{"formula": "hcp Cd", "sg": "P6₃/mmc", "case": "external pressure of 6 GPa", "xc": "SOGGA", "remark": "doubtful: the k-mesh, or the interpolation on it, may be too coarse", "resistivity times mean free path, ρλ (in the basal plane) [10⁻¹⁶ Ω m²]": 12.69, "resistivity times mean free path, ρλ (along c) [10⁻¹⁶ Ω m²]": 7.435}
{"formula": "ordered YTe₀.₅Se₀.₅", "sg": "P4mm", "xc": "PBEsol", "resistivity times mean free path, ρλ (in the basal plane) [10⁻¹⁶ Ω m²]": 14.61, "resistivity times mean free path, ρλ (along c) [10⁻¹⁶ Ω m²]": 28.35}
{"formula": "Ca₂RhNiGe₂", "sg": "P-4m2", "xc": "PBEsol", "resistivity times mean free path, ρλ (in the basal plane) [10⁻¹⁶ Ω m²]": 11.37, "resistivity times mean free path, ρλ (along c) [10⁻¹⁶ Ω m²]": 18.68, "Poisson's ratio (Hill average)": 0.345, "longitudinal speed of sound in a polycrystal [km/s]": 4.046}
{"formula": "La2Pt", "sg": "I4/mcm", "xc": "PBEsol", "resistivity times mean free path, ρλ (in the basal plane) [10⁻¹⁶ Ω m²]": 19.03, "resistivity times mean free path, ρλ (along c) [10⁻¹⁶ Ω m²]": 12.92, "Poisson's ratio (Hill average)": 0.389, "longitudinal speed of sound in a polycrystal [km/s]": 2.856, "transverse speed of sound in a polycrystal [km/s]": 1.219, "elastic Debye temperature [K]": 135.2}
{"formula": "TaRhNi₂", "sg": "I-4m2", "xc": "r2SCAN", "resistivity times mean free path, ρλ (in the basal plane) [10⁻¹⁶ Ω m²]": 11.07, "resistivity times mean free path, ρλ (along c) [10⁻¹⁶ Ω m²]": 11.98}
{"formula": "Ca₄CdAs", "sg": "P4/mmm", "xc": "PBEsol", "resistivity times mean free path, ρλ (in the basal plane) [10⁻¹⁶ Ω m²]": 23.76, "resistivity times mean free path, ρλ (along c) [10⁻¹⁶ Ω m²]": 71.94, "Poisson's ratio (Hill average)": 0.296}
{"formula": "ordered W₀.₅Mo₀.₅Rh", "sg": "P4/mmm", "xc": "r2SCAN", "resistivity times mean free path, ρλ (in the basal plane) [10⁻¹⁶ Ω m²]": 7.074, "resistivity times mean free path, ρλ (along c) [10⁻¹⁶ Ω m²]": 9.099}
{"formula": "Hf3Cu", "sg": "P4/mmm", "xc": "r2SCAN", "resistivity times mean free path, ρλ (in the basal plane) [10⁻¹⁶ Ω m²]": 17.11, "resistivity times mean free path, ρλ (along c) [10⁻¹⁶ Ω m²]": 38.82}
{"formula": "AuGe", "sg": "P6₃/mmc", "xc": "PBEsol", "resistivity times mean free path, ρλ (in the basal plane) [10⁻¹⁶ Ω m²]": 9.518, "resistivity times mean free path, ρλ (along c) [10⁻¹⁶ Ω m²]": 10.79}
{"formula": "ZrAuGa", "sg": "P6₃mc", "xc": "PBEsol", "resistivity times mean free path, ρλ (in the basal plane) [10⁻¹⁶ Ω m²]": 32.17, "resistivity times mean free path, ρλ (along c) [10⁻¹⁶ Ω m²]": 28.86, "Poisson's ratio (Hill average)": 0.284, "longitudinal speed of sound in a polycrystal [km/s]": 4.571, "transverse speed of sound in a polycrystal [km/s]": 2.509, "elastic Debye temperature [K]": 317.1}
{"formula": "B1 ZrN", "case": "+3% biaxial strain in (111), no Poisson relaxation", "xc": "TM", "resistivity times mean free path, ρλ (in the basal plane) [10⁻¹⁶ Ω m²]": 7.003, "resistivity times mean free path, ρλ (along c) [10⁻¹⁶ Ω m²]": 7.062, "energy relative to the unstrained cell [meV/atom]": 36.33, "mean in-plane stress, positive in tension [GPa]": 15.53}
{"formula": "CaLa₃", "sg": "P-6m2", "xc": "PBEsol", "resistivity times mean free path, ρλ (in the basal plane) [10⁻¹⁶ Ω m²]": 12.51, "resistivity times mean free path, ρλ (along c) [10⁻¹⁶ Ω m²]": 44.87, "Poisson's ratio (Hill average)": 0.283, "longitudinal speed of sound in a polycrystal [km/s]": 2.831, "transverse speed of sound in a polycrystal [km/s]": 1.557, "elastic Debye temperature [K]": 156.7}
{"formula": "NbPdAl", "sg": "I4mm", "xc": "r2SCAN", "resistivity times mean free path, ρλ (in the basal plane) [10⁻¹⁶ Ω m²]": 13.90, "resistivity times mean free path, ρλ (along c) [10⁻¹⁶ Ω m²]": 28.88}
{"formula": "Au", "sg": "Fm-3m", "case": "-0.75% uniaxial strain along [111]", "xc": "optB86b-vdW", "resistivity times mean free path, ρλ (in the basal plane) [10⁻¹⁶ Ω m²]": 8.436, "resistivity times mean free path, ρλ (along c) [10⁻¹⁶ Ω m²]": 8.485}
{"formula": "YCuAu₂", "sg": "I4/mmm", "case": "in the YPtAu₂ lattice", "xc": "PBEsol", "resistivity times mean free path, ρλ (in the basal plane) [10⁻¹⁶ Ω m²]": 11.10, "resistivity times mean free path, ρλ (along c) [10⁻¹⁶ Ω m²]": 19.29}
{"formula": "VPt", "sg": "P4/mmm", "xc": "vdW-DF3-opt1", "resistivity times mean free path, ρλ (in the basal plane) [10⁻¹⁶ Ω m²]": 7.754, "resistivity times mean free path, ρλ (along c) [10⁻¹⁶ Ω m²]": 9.759}
{"formula": "La₂PtCuC", "sg": "P4/mmm", "xc": "PBEsol", "resistivity times mean free path, ρλ (in the basal plane) [10⁻¹⁶ Ω m²]": 14.42, "resistivity times mean free path, ρλ (along c) [10⁻¹⁶ Ω m²]": 7.557, "Poisson's ratio (Hill average)": 0.331, "longitudinal speed of sound in a polycrystal [km/s]": 4.150, "transverse speed of sound in a polycrystal [km/s]": 2.087, "elastic Debye temperature [K]": 250.9}
{"formula": "Y₂SnN", "sg": "R-3m", "xc": "PBEsol", "resistivity times mean free path, ρλ (in the basal plane) [10⁻¹⁶ Ω m²]": 16.44, "Poisson's ratio (Hill average)": 0.249, "longitudinal speed of sound in a polycrystal [km/s]": 5.315, "transverse speed of sound in a polycrystal [km/s]": 3.073, "elastic Debye temperature [K]": 373.1}
{"formula": "BaLaIr2Ge2", "sg": "P4mm", "xc": "PBEsol", "resistivity times mean free path, ρλ (in the basal plane) [10⁻¹⁶ Ω m²]": 31.66, "resistivity times mean free path, ρλ (along c) [10⁻¹⁶ Ω m²]": 43.38, "Poisson's ratio (Hill average)": 0.222, "longitudinal speed of sound in a polycrystal [km/s]": 3.195, "transverse speed of sound in a polycrystal [km/s]": 1.909, "elastic Debye temperature [K]": 221.6}
{"formula": "TiWAu", "sg": "P-3m1", "xc": "PBEsol", "resistivity times mean free path, ρλ (in the basal plane) [10⁻¹⁶ Ω m²]": 15.17, "resistivity times mean free path, ρλ (along c) [10⁻¹⁶ Ω m²]": 9.628, "Poisson's ratio (Hill average)": 0.348, "longitudinal speed of sound in a polycrystal [km/s]": 4.455, "transverse speed of sound in a polycrystal [km/s]": 2.151, "elastic Debye temperature [K]": 286.0}
{"formula": "TaAu", "sg": "P4/mmm", "xc": "PBEsol", "resistivity times mean free path, ρλ (in the basal plane) [10⁻¹⁶ Ω m²]": 6.020, "resistivity times mean free path, ρλ (along c) [10⁻¹⁶ Ω m²]": 14.26}
{"formula": "CaCu3", "sg": "R-3m", "xc": "r2SCAN", "resistivity times mean free path, ρλ (in the basal plane) [10⁻¹⁶ Ω m²]": 8.953, "resistivity times mean free path, ρλ (along c) [10⁻¹⁶ Ω m²]": 23.48}
{"formula": "BaMgPt2In", "sg": "I-4m2", "xc": "PBEsol", "resistivity times mean free path, ρλ (in the basal plane) [10⁻¹⁶ Ω m²]": 14.26, "resistivity times mean free path, ρλ (along c) [10⁻¹⁶ Ω m²]": 16.99, "Poisson's ratio (Hill average)": 0.364, "longitudinal speed of sound in a polycrystal [km/s]": 3.406, "transverse speed of sound in a polycrystal [km/s]": 1.576, "elastic Debye temperature [K]": 186.3}
{"formula": "TaAgZn₂", "sg": "P4mm", "case": "in the TaCuZn₂ lattice", "xc": "PBEsol", "resistivity times mean free path, ρλ (in the basal plane) [10⁻¹⁶ Ω m²]": 10.50, "resistivity times mean free path, ρλ (along c) [10⁻¹⁶ Ω m²]": 18.97}
{"formula": "ZrNiSi", "sg": "I4/mmm", "xc": "PBEsol", "resistivity times mean free path, ρλ (in the basal plane) [10⁻¹⁶ Ω m²]": 15.04, "resistivity times mean free path, ρλ (along c) [10⁻¹⁶ Ω m²]": 8.292, "Poisson's ratio (Hill average)": 0.253, "longitudinal speed of sound in a polycrystal [km/s]": 6.765, "transverse speed of sound in a polycrystal [km/s]": 3.893, "elastic Debye temperature [K]": 524.1}
{"formula": "HfTi₂", "sg": "P6/mmm", "xc": "PBEsol", "resistivity times mean free path, ρλ (in the basal plane) [10⁻¹⁶ Ω m²]": 12.61, "resistivity times mean free path, ρλ (along c) [10⁻¹⁶ Ω m²]": 18.35}
{"formula": "TiWSi", "sg": "I4mm", "xc": "r2SCAN", "resistivity times mean free path, ρλ (in the basal plane) [10⁻¹⁶ Ω m²]": 19.03, "resistivity times mean free path, ρλ (along c) [10⁻¹⁶ Ω m²]": 14.63}
{"formula": "CuZrSn", "sg": "P6₃mc", "xc": "PBEsol", "resistivity times mean free path, ρλ (in the basal plane) [10⁻¹⁶ Ω m²]": 54.87, "resistivity times mean free path, ρλ (along c) [10⁻¹⁶ Ω m²]": 11.32, "Poisson's ratio (Hill average)": 0.257, "longitudinal speed of sound in a polycrystal [km/s]": 5.047, "transverse speed of sound in a polycrystal [km/s]": 2.887, "elastic Debye temperature [K]": 362.7}
{"formula": "YScIn", "sg": "P4/nmm", "xc": "PBEsol", "resistivity times mean free path, ρλ (in the basal plane) [10⁻¹⁶ Ω m²]": 17.59, "resistivity times mean free path, ρλ (along c) [10⁻¹⁶ Ω m²]": 31.03, "Poisson's ratio (Hill average)": 0.332}
{"formula": "W", "case": "uniaxial strain ∥ [111]: -0.5%", "xc": "optB86b-vdW", "resistivity times mean free path, ρλ (in the basal plane) [10⁻¹⁶ Ω m²]": 8.185, "resistivity times mean free path, ρλ (along c) [10⁻¹⁶ Ω m²]": 8.028, "energy relative to the unstrained cell [meV/atom]": 0.394, "uniaxial stress, positive in tension [GPa]": -1.768}
{"formula": "Zr₂C", "sg": "R-3m", "xc": "AM05", "resistivity times mean free path, ρλ (in the basal plane) [10⁻¹⁶ Ω m²]": 12.89, "resistivity times mean free path, ρλ (along c) [10⁻¹⁶ Ω m²]": 26.28}
{"formula": "TiMoCu", "sg": "P4/nmm", "xc": "PBEsol", "resistivity times mean free path, ρλ (in the basal plane) [10⁻¹⁶ Ω m²]": 9.794, "resistivity times mean free path, ρλ (along c) [10⁻¹⁶ Ω m²]": 14.78, "Poisson's ratio (Hill average)": 0.297, "longitudinal speed of sound in a polycrystal [km/s]": 6.153, "transverse speed of sound in a polycrystal [km/s]": 3.305, "elastic Debye temperature [K]": 453.9}